## a-GaZnO (Ga:Zn = 5:1), O atom (neighbours Ga at 1.87 Å (which has 3 O), Ga at 1.90 Å (5 O), Zn at 1.94 Å (3 O); 2.88 Å from the defect) at an O vacancy with one H 2.9 Å away (charge 0; as H on metal; the missing O was bonded to 3 Ga; the metals nearest to the vacant site are Ga at 1.7 Å, Ga at 1.8 Å, Ga at 2.2 Å, Ga at 3.4 Å and Ga at 3.4 Å)
LAK on r2SCAN geometries results
remark: not checked against measurements; a learned potential made the glass; this form is never the stable one in HSE06
isotropic ¹⁷O hyperfine constant a_iso: -73.0 MHz
¹⁷O HFC tensor principal value of least magnitude: -58.0 MHz
principal ¹⁷O hyperfine coupling constant of intermediate magnitude: -58.0 MHz
¹⁷O hyperfine principal value (largest in magnitude): -101 MHz